Simulation summary

Task: estimate the vdW-DF3-opt1 result for a CuIrCa4(001) slab [C2/c, monoclinic] (5.3 Å film) (remark: doubtful).
Answer: DOS within ~0.2 eV of EF 0.698 states/eV per atom

Task: estimate the vdW-DF3-opt2 result for SrCo2GeN [Cmcm].
Answer: DOS within ~0.2 eV of EF 0.516 states/eV per atom

Task: estimate the WC result for an In4CuAu(101) slab [P4/mmm, tetragonal] (14.8 Å film).
Answer: DOS within ~0.2 eV of EF 0.393 states/eV per atom

Task: estimate the LDA result for a GaIn8Mg6(0001) slab [R-3, rhombohedral] (12.2 Å film) (remark: doubtful).
Answer: DOS within ~0.2 eV of EF 0.353 states/eV per atom

Q: What does r²SCAN give for an InAg2Mg2(100) slab [P4/mbm, tetragonal] (7.5 Å film) (remark: doubtful)?
A: The DOS within ~0.2 eV of EF is 0.370 states/eV per atom.

Task: estimate the PBEsol result for the (10-10) surface of Sc3NiAl5 [P-62m] (5.8 Å film).
Answer: DOS within ~0.2 eV of EF 1.028 states/eV per atom

Task: estimate the v2-sregTM result for the (10-10) surface of Hf3Ir2CuAl3 [P-62m] (12.4 Å film) (remark: doubtful).
Answer: DOS within ~0.2 eV of EF 0.568 states/eV per atom

Q: What does r²SCAN give for the (100) surface of Sr2SnSb2 [P4/mbm] (12.3 Å film) (remark: doubtful)?
A: The DOS within ~0.2 eV of EF is 0.216 states/eV per atom.

Q: What does HSE06 give for the (100) surface of Ni4ZnAl [C2/m] (3.8 Å film)?
A: The DOS within ~0.2 eV of EF is 0.670 states/eV per atom.

Task: estimate the PBEsol result for the (001) surface of Nb5Se4 [I4/m] (3.4 Å film).
Answer: DOS within ~0.2 eV of EF 0.749 states/eV per atom

Q: What does HSE06 give for CoAg2Al2 [R3m]?
A: The DOS within ~0.2 eV of EF is 0.283 states/eV per atom, the spin polarization ratio near the Fermi energy is -26.78 % and the highest spin magnetic moment among all atomic sites is 1.946 Bohr magnetons.

Task: estimate the PBEsol result for a (010) film of Sc3Ta2NbC6 (about 14 Å thick ({11-20} on the underlying hexagonal axes), with Hf for the outermost Sc).
Answer: DOS within ~0.2 eV of EF 0.301 states/eV per atom

Task: estimate the HISS result for a Nb4HfN5(100) slab [I4/m, tetragonal] (7.0 Å film).
Answer: DOS within ~0.2 eV of EF 0.289 states/eV per atom

Q: What does r2SCAN-L give for Sn2Ga3CoSc3 [P-62m, hexagonal]?
A: The DOS within ~0.2 eV of EF is 0.457 states/eV per atom.

Q: What does PBEsol give for a Nb2AlTiC4(010) slab [C2/m, monoclinic] (4.6 Å film)?
A: The DOS within ~0.2 eV of EF is 0.498 states/eV per atom.

Task: estimate the r2SCAN+SOC result for the (110) surface of MoPAs [C2/m] (5.9 Å film).
Answer: DOS within ~0.2 eV of EF 0.531 states/eV per atom

Q: What does vdW-DF-C09 give for an IrV11(001) slab [Immm, orthorhombic] (6.2 Å film)?
A: The DOS within ~0.2 eV of EF is 1.452 states/eV per atom.

Q: What does r2SCAN+SOC give for an Al2Pt2Ba(100) slab [P4/nmm, tetragonal] (8.9 Å film) (remark: doubtful)?
A: The DOS within ~0.2 eV of EF is 0.439 states/eV per atom.

Q: What does HSE03 give for a Ni3Nb(0001) slab [P63/mmc, hexagonal] (8.5 Å film)?
A: The DOS within ~0.2 eV of EF is 0.566 states/eV per atom.

Q: What does vdW-DF-cx give for a HfNi2Si(001) slab [Pmma, orthorhombic] (18.1 Å film)?
A: The DOS within ~0.2 eV of EF is 0.686 states/eV per atom.

Q: What does r2SCAN+rVV10 give for a CuNiTe(001) slab [P4/nmm, tetragonal] (5.8 Å film) (remark: doubtful: the k-mesh, or the interpolation on it, may be too coarse)?
A: The DOS within ~0.2 eV of EF is 0.833 states/eV per atom.

Task: estimate the LDA result for a RhIr2(100) slab [I4/mmm, tetragonal] (5.4 Å film).
Answer: DOS within ~0.2 eV of EF 1.829 states/eV per atom

Q: What does r2SCAN+rVV10 give for a ZnCo2Ge(110) slab [P4/mmm, tetragonal] (10.0 Å film)?
A: The DOS within ~0.2 eV of EF is 0.646 states/eV per atom.

Task: estimate the PBEsol result for a GaSrN(100) slab [P4/nmm, tetragonal] (7.5 Å film).
Answer: DOS within ~0.2 eV of EF 0.299 states/eV per atom

Q: What does mBEEF give for Au2MgCa [R-3m, rhombohedral]?
A: The DOS within ~0.2 eV of EF is 0.436 states/eV per atom and the average electron speed at the Fermi level is 7.941 10⁵ m/s.

Task: estimate the r2SCAN+D3(BJ) result for Ba2CaBiO6 [R-3].
Answer: DOS within ~0.2 eV of EF 0.906 states/eV per atom

Task: estimate the HSE06 result for a Pt2Mg5Ba(010) slab [Immm, orthorhombic] (4.1 Å film) (remark: doubtful).
Answer: DOS within ~0.2 eV of EF 0.460 states/eV per atom

Q: What does GAM give for MgCo5Ga4 [P4/mmm]?
A: The DOS within ~0.2 eV of EF is 0.413 states/eV per atom.

Q: What does HSEsol give for Ti2CuH2 [I4/mmm]?
A: The DOS within ~0.2 eV of EF is 0.286 states/eV per atom.

Q: What does r²SCAN give for a RhTaGe(010) slab [Pnma, orthorhombic] (3.8 Å film)?
A: The DOS within ~0.2 eV of EF is 0.798 states/eV per atom.

Q: What does HSE06 give for a ZnIr3Fe2(110) slab [P4/mmm, tetragonal] (3.8 Å film)?
A: The DOS within ~0.2 eV of EF is 0.464 states/eV per atom, the spin polarization ratio near the Fermi energy is -6.77 % and the highest spin magnetic moment among all atomic sites is 3.569 Bohr magnetons.

Q: What does HSE06 give for an InPd2Sr(10-10) slab [P63/mmc, hexagonal] (11.9 Å film)?
A: The DOS within ~0.2 eV of EF is 0.385 states/eV per atom.